(101) face of α-cristobalite (SiO2) bearing 4.9 single silanols (≡Si–OH) per square nanometre, reaction O-GeF3* + H2O → O-GeF2(OH)* + HF (co-reactant's ligand exchange; following O-H* + GeF4 → O-GeF3* + HF; the grafted Ge is bonded to one O of the surface), 1.63 nm² supercell; r2SCAN+rVV10; energy of the slab's highest occupied state with respect to vacuum prior to reaction -8.31 eV; slab LUMO energy relative to vacuum before the reaction step -2.73 eV; μz(TS) − μz(initial surface) per cell with z pointing out of the surface -0.43 e Å
vanadium-doped SiGe (F-43m) with a dopant concentration of 7.3×10²⁰ atoms/cm³ (3.12% of the silicon replaced), atomically ordered alloy, neutral dopants on a regular lattice, r2SCAN cell of the dopant-free crystal, SOC off; DFT-r2SCAN (remark: the same calculation in HSE06 missed its lab check); calculated ΔEg (undoped host, same hole density, jellium background) 0.016 eV; m*h,opt of the undoped host at matched carrier density with jellium compensation 0.318 m_e; unscreened Drude plasma frequency of the pure host with equivalent jellium-compensated hole doping 1.78 eV
4H-SiC (P63mc), C on Si's site next to vanadium (V, which isn't a vacancy) on Si's site, 4H polytype, charge 0, spin 1/2, on the quasi-cubic site of Si and the quasi-cubic site of Si, about C1 symmetry, nucleus: Si with 4 C at 1.87 to 1.89 Å, 3.06 Å from the atom with the most spin; DFT-HSE06 (remark: the isotropic part lacks core polarization); isotropic part of the ²⁹Si hyperfine tensor -35.8 MHz; b(²⁹Si) (A∥ = a + 2b) -2.15 MHz
reaction in which HF2⁻ cleaves the Sn–N bond of SnF3-NHSn(OH)3, a model fragment of an oxidised tin nitride surface, in an aqueous medium, 1 M etchant, 3 extra explicit solvent waters, competing path to the lowest found, bond from metal to incoming group forms first; LC-ωPBE-D3(BJ)/SMD//B3LYP-D4 (remark: this method missed its lab check; the metal has fewer neighbors than in many solids, so may react far more easily than its film; the metal may hold too few waters; ωB97M-V's barriers on metals are below measured ones; forms with a further bridge, which can be much lower, were left out); activation free energy at 25 °C (largest rise from the reactants or any earlier minimum) 126.9 kJ mol⁻¹
gallium(III) nitride, (Si_Ga–Li_Ga) defect complex, charge 0, Cs symmetry, local vibrational mode: the highest of 11, mainly a stretch of N-Si; DFT-r2SCAN; harmonic wavenumber 855 1/cm; ω_harm (defect ²⁸Si → ³⁰Si) 849 1/cm; harmonic frequency ω with nitrogen-15 substituted for one nitrogen-14 atom at a distance of 1.73 Å from the defect's silicon 835 1/cm
interstitial O near the interface of amorphous HfO2 on monolayer MoS2, 0.1 Å into the monolayer MoS2 from interface 2, bonded to 3 Hf at charge +2, bonded to 3 Hf at charge -2, Fermi level at the VBM of monolayer MoS2, against O2 molecules; r2SCAN+rVV10 (remark: one site in one model; the defect moves or rebonds away from this site; its depth differs with its charge; not checked against measurements); defect formation energy E_f for q = -2 2.06 eV
reaction Ru(PhEt)(chd)* + O* → Ru(cyclo[C(CHCH3)CHCHCHCHCH])(chd)* + OH* on Ru(0001), PhEt: ethylbenzene, chd: 1,3-cyclohexadiene; harmonic transition-state theory on optB88-vdW//rev-vdW-DF2 (remark: the same calculation in rev-vdW-DF2 missed its lab check on barriers; an adsorbate's ring lies on the surface, and has nearly left its metal); lg(k_rev/s⁻¹) at 300 °C, site-normalised, unit coverages -14.6
CO adsorbed on Ni-terminated δ-Ni2Si(100) (axes b < a < c) precovered with 5.7 CO per nm², surface cell area 1.05 nm²; rev-vdW-DF2; shortest C-Ni distance (adsorbate C, surface Ni) 1.77 Å; intramolecular C–O bond length of the adsorbed species 1.15 Å
reactant complex of the gas-phase abstraction Ru(cod)(CO)3 + CH3 → Ru(cyclo[CH2CH2CHCHCH2CHCHCH])(CO)3 + CH4, doublet; cod: 1,5-cyclooctadiene; ωB97M-V//ωB97X-D3(BJ) (remark: not checked against measurements); H − H(separated reactants) at 298 K -4.7 kJ mol⁻¹
bare Rh(111), ordered monolayer of the thiol C11H24OS (R-SH → RS* + ½ H2, R = 11-hydroxyundecyl), 4.02 molecules per nm², 1 per cell; r2SCAN+rVV10 on rev-vdW-DF2 geometries (remark: not checked against measurements); energy of reaction per attached molecule starting from the unfunctionalised substrate and the gas (negative if downhill) -3.19 eV; work function of the bare surface 5.24 eV
Pd(111) + 30.5 F/nm² (adsorbed on the bare surface), removal of one surface atom as Pd(g), 0.79 nm² surface cell; RPBE//r2SCAN+rVV10 (remark: not checked against measurements; a rebuilt layer, which a real surface needn't reach; an upper bound; its electronic state is in doubt); energy required for removal at the least strongly held site found, any ligands being taken from the surface 2.66 eV
amorphous In-Ga-Zn oxide (In:Ga:Zn = 10:1:1), In atom (bonded to 6 O; to 5 O without the defect; 2.31 Å from the defect) at interstitial H (charge -1; as a hydroxyl; nearest metals In at 2.3 Å, Zn at 2.4 Å, In at 2.5 Å, In at 2.7 Å and In at 2.9 Å); DFT-r2SCAN (remark: such values missed their lab check, which had only other elements; a learned potential made the glass; it may ionize in a larger cell; metals trap two of the electrons, and in HSE06 such forms are almost never as stable as charge +1; includes a lasting rearrangement of the glass); QCC C_Q for In-115 370 MHz; electric field gradient asymmetry parameter 0.38